Simulation summary

formula  case  theory  remark  I_IR lost per cell (one line of equal height) [km/mol]
β-Si3N4(0001) with 6.0 NH2/nm² and 6.0 NH/nm²  loss peak (mostly the scissor of NH2 bonded to Hf and Si) in the infrared difference spectrum (after less before, reacting groups only, field normal to the surface, 20 cm-1 line width) of the step N-HfCl2(NH2)* + NH3 → N-HfCl(NH2)2* + HCl (earlier: HfCl4 binds at N-H and loses Cl as HCl, then NH3 replaces the grafted group's Cl with NH2, releasing HCl), supercell cross-section 1.5 nm²  r²SCAN+rVV10  not checked against measurements; the product may have lower forms  12
α-cristobalite SiO2(101) surface with 4.9 single silanol groups per nm²  loss peak (mostly the rock of CH3 bonded to N) in the infrared difference spectrum (after less before, reacting groups only, field normal to the surface, 20 cm-1 line width) of the step O-Hf(NEtMe)(OH)2* + H2O → O-Hf(OH)3* + HNEtMe (earlier: Hf(NEtMe)4 binds at O-H and loses NEtMe as HNEtMe, then H2O replaces the grafted group's NEtMe with OH, releasing HNEtMe (twice)), supercell cross-section 1.6 nm²  r²SCAN+rVV10  not checked against measurements; the product may have lower forms  13